{"compound": "La2AgAu3Ge4", "space_group": "P-4m2, #115", "method": "r²SCAN", "average Bader volume of La [Å3]": 22.6, "average Bader volume of Ag [Å3]": 19.8, "average Bader volume of Au [Å3]": 24.0, "average Bader volume of Ge [Å3]": 18.4}